First-principles data

- 2H-MoSe2 (P63/mmc), Bi on Se's site, in the growth that favours it most, with chemical potentials relative to the elements of 0 eV for Bi and -1.13 eV for Se: r²SCAN+rVV10 with HSE06 band edges (remark: the defect may not keep this charge in a larger cell; not checked against measurements) E_f(q = +1, EF = E_VBM) 1.42 eV